Simulation summary

1. rhombohedral ordered CdS0.4Se0.4Te0.2 in R3m: DFT (PBEsol) formation enthalpy -0.45 eV atom⁻¹
2. tetragonal Sc2TiGeN in P4/mmm: BEEF-vdW (remark: doubtful: it includes the strain energy of another functional's geometry) formation enthalpy -1.03 eV atom⁻¹
3. orthorhombic NbSi in Pnma: r2SCAN+rVV10 (remark: doubtful: it includes the strain energy of another functional's geometry) formation enthalpy -0.60 eV atom⁻¹
4. rhombohedral Rb2Li2SrP2 in R-3m: PBEsol+D3(BJ) (remark: doubtful: it includes the strain energy of another functional's geometry) formation enthalpy -0.64 eV atom⁻¹
5. Sr2NiCuAs2 in P-6m2: r2SCAN meta-GGA formation enthalpy -0.91 eV atom⁻¹
6. orthorhombic MgTaIr2 in Pmmm: vdW-DF-C09 formation enthalpy -0.55 eV atom⁻¹
7. tetragonal Pb4C3Ge in I-42m: HSE06 hybrid DFT (remark: doubtful: it includes the strain energy of another functional's geometry) formation enthalpy 1.31 eV atom⁻¹
8. monoclinic CaO4 in P2/m: RPA@r2SCAN (remark: doubtful: it includes the strain energy of another functional's geometry) formation enthalpy -1.05 eV atom⁻¹
9. ZnGaAl in F-43m: SevenNet-0 (machine-learned potential) formation enthalpy 0.02 eV atom⁻¹
10. Pb2SnCl6 in R-3m: rVV10 formation enthalpy -1.28 eV atom⁻¹
11. Y2PdAg in Fm-3m: HSE06 hybrid DFT (remark: doubtful: it includes the strain energy of another functional's geometry) formation enthalpy -0.68 eV atom⁻¹
12. orthorhombic Al5N2Sb3 in Imm2: HSE06 hybrid DFT formation enthalpy -0.36 eV atom⁻¹
13. tetragonal Hf2MoIn in P4/mmm: HSE06 hybrid DFT formation enthalpy -0.27 eV atom⁻¹
14. ZnHg3Te4 in R3m: SevenNet-0 (machine-learned potential) formation enthalpy -0.25 eV atom⁻¹
15. Ti2C in Fd-3m: rMS-RPBEl formation enthalpy -0.70 eV atom⁻¹
16. tetragonal FeNi2Cu in P4/mmm: TM formation enthalpy -0.01 eV atom⁻¹
17. rhombohedral Cs4BeSb2 in R-3m: r2SCAN+D3(BJ)-ATM formation enthalpy -0.52 eV atom⁻¹
18. tetragonal Y3Ag2Ga in P4/mmm: r2SCAN+D3(BJ) formation enthalpy -0.47 eV atom⁻¹
19. tetragonal Cs2PbBr2ClI in I4mm: DFT (PBEsol) formation enthalpy -1.53 eV atom⁻¹
20. rhombohedral TiSn2S3Se3 in R3: r2SCAN+D3(BJ) formation enthalpy -0.76 eV atom⁻¹
21. rhombohedral SrAu2Sn in R-3m: SOGGA11 formation enthalpy -0.56 eV atom⁻¹
22. trigonal ScInPbBr6 in P312: HSE06 hybrid DFT formation enthalpy -1.41 eV atom⁻¹
23. Ag2CdGeSe2Te2 in C2: DFT (PBEsol) formation enthalpy -0.18 eV atom⁻¹
24. tetragonal ZrAgGa2 in P4/mmm: HSE06 hybrid DFT (remark: doubtful: it includes the strain energy of another functional's geometry) formation enthalpy -0.43 eV atom⁻¹